DFT results

In3P2As [No. 9] / PET-OMat-S+D3(BJ) (machine-learned potential) (remark: without LO-TO splitting) / highest Γ-point phonon frequency: 326 cm-1
wurtzite GaSb [No. 186], under biaxial strain of +1.2% in the (0001) plane / DFT (PBEsol) / a: 4.359 Å / c lattice constant: 7.060 Å / calculated density: 5.473 g/cc / avg. NN distance rNN: 2.658 Å / shortest center-to-vertex distance in the Sb coordination polyhedron: 2.658 Å / d_max from Sb to its first coordination shell: 2.664 Å [measured: unstrained GaSb (F-43m): density 5.62 g/cm³ (298 K)]
NaCs5Se3 [No. 189] / PET-OMAD-S (machine-learned potential) (remark: without LO-TO splitting) / highest Γ-point phonon frequency: 226 cm-1
anatase-type SnO2 / DFT-LDA / calculated direct gap Eg,dir: 1.779 eV [measured: SnO2 (P42/mnm): band gap 3.6 eV (n-type)]
TaTiSn2O6 [No. 25] / rSCAN / average DOS within approximately ±0.2 eV of the Fermi level: 0.281 states/eV per atom
BaO [No. 129], lattice fixed to that of PbO / r2SCAN meta-GGA / hole eff. mass (directional harmonic avg.): 1.512 mₑ
HfTiMoN3 [P3m1] / PET-OMAD-S (machine-learned potential) / V/N: 10.2 Å^3/atom
LiMn2Se4 [Fd-3m] / SevenNet-0 (machine-learned potential) / softest optical mode frequency at q = 0 (negative if unstable): 52.04 cm-1